First-principles data

| compound | symmetry | theory | result |
|---|---|---|---|
| Pd6AgAu5 | P2/m | DFT-r2SCAN | palladium 4d density of states at the Fermi energy per eV per palladium atom 0.62; silver 4d density of states at the Fermi energy per eV per silver atom 0.058; gold 5d density of states at the Fermi energy per eV per gold atom 0.14 |
| PdPtSe2 | P-4m2 | DFT-r2SCAN | palladium 4d density of states at the Fermi energy per eV per palladium atom 0.12; platinum 5d density of states at the Fermi energy per eV per platinum atom 0.13; selenium 4p density of states at the Fermi energy per eV per selenium atom 0.10 |
| LuSi | Cmcm | DFT-r2SCAN | lutetium 5d density of states at the Fermi energy per eV per lutetium atom 0.63; lutetium 4f density of states at the Fermi energy per eV per lutetium atom 0.003; silicon 3p density of states at the Fermi energy per eV per silicon atom 0.15 |
| SnTa4Se8 | P63/mmc | DFT-r2SCAN | tin 5s density of states at the Fermi energy per eV per tin atom 0.009; tin 5p density of states at the Fermi energy per eV per tin atom 0.11; tantalum 5d density of states at the Fermi energy per eV per tantalum atom 0.67; selenium 4p density of states at the Fermi energy per eV per selenium atom 0.090 |
| La3Pd2Zn4 | C2/m | DFT-r2SCAN | lanthanum 5d density of states at the Fermi energy per eV per lanthanum atom 1.11; lanthanum 4f density of states at the Fermi energy per eV per lanthanum atom 0.14; palladium 4d density of states at the Fermi energy per eV per palladium atom 0.14; zinc 3d density of states at the Fermi energy per eV per zinc atom 0.008 |
| Y6GeAs2Se3 | C2/m | DFT-r2SCAN | yttrium 4d density of states at the Fermi energy per eV per yttrium atom 0.46; germanium 4s density of states at the Fermi energy per eV per germanium atom 0.002; germanium 4p density of states at the Fermi energy per eV per germanium atom 0.10; arsenic 4s density of states at the Fermi energy per eV per arsenic atom 0.002; arsenic 4p density of states at the Fermi energy per eV per arsenic atom 0.066; selenium 4p density of states at the Fermi energy per eV per selenium atom 0.061 |
| Zr2Pd9Au | P4/mmm | DFT-r2SCAN | zirconium 4d density of states at the Fermi energy per eV per zirconium atom 0.23; palladium 4d density of states at the Fermi energy per eV per palladium atom 0.22; gold 5d density of states at the Fermi energy per eV per gold atom 0.17 |
| HfZr2NbZn8 | R3m | DFT-r2SCAN | hafnium 5d density of states at the Fermi energy per eV per hafnium atom 0.75; zirconium 4d density of states at the Fermi energy per eV per zirconium atom 0.70; niobium 4d density of states at the Fermi energy per eV per niobium atom 1.24; zinc 3d density of states at the Fermi energy per eV per zinc atom 0.012 |
| SrAlF6 | R-3m | DFT-r2SCAN | strontium 4d density of states at the Fermi energy per eV per strontium atom 0.010; aluminum 3p density of states at the Fermi energy per eV per aluminum atom 0.006; fluorine 2p density of states at the Fermi energy per eV per fluorine atom 0.64 |
| Zr5Fe4Cu | P4/mmm | DFT-r2SCAN | zirconium 4d density of states at the Fermi energy per eV per zirconium atom 0.53; iron 3d density of states at the Fermi energy per eV per iron atom 0.88; copper 3d density of states at the Fermi energy per eV per copper atom 0.14 |
| HfTa3Cr8 | P3m1 | DFT-r2SCAN | hafnium 5d density of states at the Fermi energy per eV per hafnium atom 0.25; tantalum 5d density of states at the Fermi energy per eV per tantalum atom 0.33; chromium 3d density of states at the Fermi energy per eV per chromium atom 0.72 |
| HfTiMoCu | F-43m | DFT-r2SCAN | hafnium 5d density of states at the Fermi energy per eV per hafnium atom 0.70; titanium 3d density of states at the Fermi energy per eV per titanium atom 0.99; molybdenum 4d density of states at the Fermi energy per eV per molybdenum atom 0.48; copper 3d density of states at the Fermi energy per eV per copper atom 0.17 |
| Mg8Pd2Sn | C2/m | DFT-r2SCAN | palladium 4d density of states at the Fermi energy per eV per palladium atom 0.066; tin 5s density of states at the Fermi energy per eV per tin atom 0.043; tin 5p density of states at the Fermi energy per eV per tin atom 0.36 |
| La3NiGe2 | Pnma | DFT-r2SCAN | lanthanum 5d density of states at the Fermi energy per eV per lanthanum atom 0.42; lanthanum 4f density of states at the Fermi energy per eV per lanthanum atom 0.041; nickel 3d density of states at the Fermi energy per eV per nickel atom 0.20; germanium 4s density of states at the Fermi energy per eV per germanium atom 0.008; germanium 4p density of states at the Fermi energy per eV per germanium atom 0.19 |
| Ni2ZnAl | P4/mmm | DFT-r2SCAN | nickel 3d density of states at the Fermi energy per eV per nickel atom 0.59; zinc 3d density of states at the Fermi energy per eV per zinc atom 0.011; aluminum 3p density of states at the Fermi energy per eV per aluminum atom 0.27 |
| TaMnPd14 | P4/mmm | DFT-r2SCAN | tantalum 5d density of states at the Fermi energy per eV per tantalum atom 0.41; manganese 3d density of states at the Fermi energy per eV per manganese atom 0.16; palladium 4d density of states at the Fermi energy per eV per palladium atom 0.73 |